NaCsSe3 (#36) by r²SCAN+rVV10 → shortest Se–Se distance 2.38 Å, shortest Na–Se distance 2.99 Å, shortest Cs–Se distance 3.50 Å
NpInPbCl6 (#163) by r²SCAN+U → shortest Np–Cl distance 2.76 Å, shortest Pb–Cl distance 2.90 Å, shortest In–Cl distance 3.21 Å
InRb3Se3 (#12) by r²SCAN+rVV10 → shortest In–Se distance 2.54 Å, shortest Rb–Se distance 3.26 Å
C14H14Br2N4Pb (#13) by r²SCAN+rVV10 → shortest C–H distance 1.08 Å, shortest C–N distance 1.29 Å, shortest C–C distance 1.38 Å, shortest Pb–N distance 2.67 Å, shortest H–Br distance 2.75 Å
CaBaBr4 (#13) by r²SCAN+rVV10 → shortest Ca–Br distance 2.82 Å, shortest Ba–Br distance 3.21 Å
Na2Ce2Cl7 (Imm2) by r²SCAN+U → shortest Na–Cl distance 2.79 Å, shortest Ce–Cl distance 2.85 Å
Zn2Ni5Mn (#139) by r2SCAN → shortest Mn–Ni distance 2.49 Å, shortest Ni–Ni distance 2.49 Å, shortest Ni–Zn distance 2.51 Å
In2MoHf5 (#139) by r2SCAN → shortest Hf–Hf distance 2.95 Å, shortest Hf–Mo distance 2.95 Å, shortest Hf–In distance 3.06 Å
MgLaCa2 (#139) by r2SCAN → shortest Ca–Mg distance 3.42 Å, shortest La–Mg distance 3.42 Å, shortest Ca–La distance 3.81 Å
La2ScPt4Zn3 (P-4m2) by r2SCAN → shortest Pt–Zn distance 2.53 Å, shortest Sc–Pt distance 2.69 Å, shortest La–Zn distance 3.20 Å
AgAuSn4 (P2/m) by r2SCAN → shortest Au–Sn distance 2.87 Å, shortest Ag–Sn distance 2.89 Å
PdMnAs (#11) by r2SCAN → shortest Mn–As distance 2.56 Å, shortest Pd–As distance 2.59 Å
Ni7Y3Si2 (#166) by r2SCAN → shortest Ni–Si distance 2.30 Å, shortest Ni–Ni distance 2.52 Å, shortest Y–Ni distance 2.95 Å, shortest Y–Si distance 2.95 Å
C6H18I2N2 (#14) by r²SCAN+rVV10 → shortest H–N distance 1.03 Å, shortest C–H distance 1.09 Å, shortest H–I distance 2.56 Å
BiInTi6 (#200) by r2SCAN → shortest Ti–Ti distance 2.61 Å, shortest Ti–In distance 2.96 Å, shortest Ti–Bi distance 2.98 Å
Tm2DyRb3O6 (#12) by r2SCAN → shortest Tm–O distance 2.27 Å, shortest Dy–O distance 2.30 Å, shortest Rb–O distance 2.88 Å
ZnLi2K3F8 (#12) by r2SCAN → shortest Li–F distance 1.80 Å, shortest Zn–F distance 2.01 Å, shortest K–F distance 2.59 Å
SnBa3Te4 (#123) by r²SCAN+rVV10 → shortest Sn–Te distance 3.30 Å, shortest Ba–Te distance 3.37 Å
Ca3MgGa2 (P4/mmm) by r2SCAN → shortest Ca–Ga distance 3.12 Å, shortest Ca–Mg distance 3.46 Å
Ba2Ni3CuSi2 (P3m1) by r2SCAN → shortest Ni–Si distance 2.36 Å, shortest Cu–Si distance 2.39 Å, shortest Ba–Ni distance 3.07 Å
CuAu3Ge (P21/m) by r2SCAN → shortest Au–Ge distance 2.67 Å, shortest Cu–Au distance 2.68 Å
HfAu2 (I4/mmm) by r2SCAN → shortest Au–Au distance 2.90 Å, shortest Hf–Au distance 2.90 Å
TiHgCs2S4 (#70) by r²SCAN+rVV10 → shortest Ti–S distance 2.28 Å, shortest Hg–S distance 2.54 Å, shortest Cs–S distance 3.53 Å
Au2PdCa (#123) by r2SCAN → shortest Au–Au distance 2.96 Å, shortest Ca–Pd distance 2.96 Å